First-principles data

PBE run on ZrMnSi (Pnma), spins ferromagnetic finished: average DOS within approximately ±0.4 eV of the Fermi level = 0.737 states/eV per atom, spin polarisation near the Fermi level = 13.30 %, largest local spin magnetic moment μ_spin = 1.644 μB
PBEsol run on Cd₃S₄Zn (Cm, no. 8), P1 configuration, 46% heteroatomic pairs finished: configurational energy (Cm ordering taken as zero) = -6.022 meV per atom